Calculations on CaGeO3 wollastonite (space group P-1) with GAM (remark: doubtful: it includes the strain energy of another functional's geometry) yield a formation energy of -2.15 eV atom⁻¹. In experiments on it, the formation enthalpy is -1285.3 kJ/mol (triclinic, 298 K).

With r2SCAN+D3(BJ), we obtain for Ge substituting for N (4-fold site) in N2H3I3 (space group P21/m) (1 in 8) a length of lattice vector a of 6.569 Å, a b of 7.858 Å, a lattice constant c of 7.221 Å, a mean dopant-site bond length (CN = 4) of 2.544 Å and a relative change in volume per atom of 12.55 %.

With HSE12s, we obtain for a Ni6Ge2Si(10-10) slab (space group P-62m) (16.7 Å film) a work function Φ of 4.86 eV.

With GGA-PBEsol, we obtain for V2Sc2As3PO16 (space group Cm) a largest single-site spin moment (m_max) of 1.393 Bohr magnetons and an E_mix (ref. ScVP2O8 and ScVAs2O8, both C2/m) of 5.084 meV atom⁻¹.